compound  space group  method  remark  formation energy referenced to the R3m phases of InSbTe₃ and InSbSe₃ [meV atom⁻¹]
In₂Sb₂Te₅Se  Pm  PBEsol+D3  doubtful: it includes the strain energy of another functional's geometry  0.265